Computed values

* aqueous TiF3-OTi(OH)3 + HF + H3O⁺ reaction (Ti–O cleavage, TiO2 cluster model), 1 M pre-complexed etchant, +3 explicit H2O, new metal-ligand bond forms first: ωB97M-V/C-PCM//B3LYP-D4 (remark: this method missed its lab check; includes the metal's uptake of water; the metal may hold too few waters; forms with a further bridge, which can be much lower, were left out) Gibbs free energy of the reactant complex relative to the separated reactants at 25 °C -80.2 kJ mol⁻¹, Gibbs free energy of the intermediate (bond intact, new non-water ligand on the metal) relative to the separated reactants at 25 °C -101.0 kJ mol⁻¹, product-complex free energy at 25 °C, referenced to the free reactants -92.9 kJ mol⁻¹